r2SCAN meta-GGA predicts that Mn7P4 in P-6m2 has a density of states within about 0.4 eV of the Fermi level of 0.509 states/eV per atom, a spin polarisation near the Fermi level of -16.96 % and a largest spin moment on one atom of 4.001 μB.